Simulation summary

According to r2SCAN, an O atom (bonded to 3 Ga; to 2 Ga and 1 Zn without the defect; 1.89 Å from the defect) at an O vacancy (charge +2; the missing O was bonded to 1 In and 2 Ga; nearest metals Ga at 1.9 Å, Ga at 2.0 Å, In at 2.6 Å, In at 3.0 Å and Zn at 3.5 Å) in a-InGaZnO₄ at a low density of 5.24 g/cm³ (remark: such values missed their lab check; a learned potential made the glass) has a C_Q (e²qQ/h) of ¹⁷O of 5.58 MHz and an EFG asymmetry parameter η of 0.28.